Computed values

Ge7SSe3Te3 [Cm]; PET-OMat-S (machine-learned potential); minimum optical phonon frequency ω_min at the Γ point (imaginary modes negative): -96.87 cm-1